Compound & System & Method & Remark & per-antisite average segregation energy relative to a bulk CuAl₂ substitutional site (negative values favour segregation) [eV] \\
\hline
Cu substituting for Al at the asymmetric 31° grain boundary (-5 -3 4)/(-3 2 1) in θ-CuAl2 & 1.81 antisite defects per nm², lowest-energy structure found & r2SCAN meta-GGA & not checked against measurements & -0.69 \\